Computed values

Eu$_2$CdAs$_2$ (Cmc2$_1$, #36), (010) surface, terminated by Eu over As by r²SCAN+rVV10 → moment within spheres of topmost atoms (Eu) 6.91 μB